At the r2SCAN on r2SCAN+rVV10 geometries level, a surface Hf atom (bonded to 6 O, and to Cl of the adsorbate; 3.2 Å below the adsorbate-free surface's top heavy atom) beside intact adsorbed MoOCl4 on OH-terminated amorphous HfO2 (6.7 OH nm⁻²) (coverage 0.84 × 10¹⁴ cm⁻²) (remark: one small patch, and a learned potential made the glass; at best metastable, as a reacted form is lower; a bond of the surface opens) shows a Bader charge of Hf (ground state) of 2.63 e and a Bader charge of Hf (with the core hole, counting its charge) of 2.75 e.